Calculations on the (001) surface of Mo1 Pt2 (space group Immm, no. 71) with r2SCAN yield a γ$_{surf}$ of 2.5 J m-2.
Calculations on the (11-1) surface of Sc5Cu2 (space group C2/c) with r2SCAN yield a γ$_{surf}$ of 1.4 J m-2.
With r2SCAN, we obtain for the (110) surface of Pt1 Si1 Sm1 (space group I4$_{1}$md, no. 109) a γ$_{surf}$ of 1.4 J m-2.
With r2SCAN+rVV10, we obtain for the (101) surface of Ag1 Al1 Te4 Zn2 (space group I-42m, no. 121) a γ$_{surf}$ of 0.5 J m-2.
Calculations on the (101) surface of Ag2 Bi1 Pd5 (space group I4/mmm, no. 139) with r2SCAN yield a γ$_{surf}$ of 1.3 J m-2.
Calculations on the (11-2) surface of Hg1 Na4 Se3 (space group Cc, no. 9) with r2SCAN+rVV10 yield a γ$_{surf}$ of 0.3 J m-2.
With r2SCAN, we obtain for the (111) surface of Heusler Cu2TiIn (space group Fm-3m) a γ$_{surf}$ of 1.6 J m-2.
With r2SCAN, we obtain for the (010) surface of Cu1 Hf2 Si4 (space group Cmcm, no. 63) a γ$_{surf}$ of 1.8 J m-2.
With r2SCAN+rVV10, we obtain for the (110) surface of Sc2OsZn (space group Fm-3m) a γ$_{surf}$ of 1.9 J m-2.
Calculations on the (001) surface of CaFeSi (space group P4/nmm) with r2SCAN yield a γ$_{surf}$ of 0.5 J m-2.
Calculations on the (21-34) surface of Mn3 O6 W1 (space group R-3, no. 148) with r2SCAN+U yield a γ$_{surf}$ of 1.0 J m-2.
With r2SCAN+rVV10, we obtain for the (0001) surface of brucite (Mg(OH)$_{2}$) a γ$_{surf}$ of 0.3 J m-2.